First-principles data

When SrAlB2O6 in R-3 is calculated with DFT-HSE06, the electronic density of states near the Fermi level (within about 0.2 eV) is 0.426 states/eV per atom.
We ran mBEEF on CaRu2SiP in I4mm and found that its electronic density of states near the Fermi level (within about 0.2 eV) is 0.494 states/eV per atom.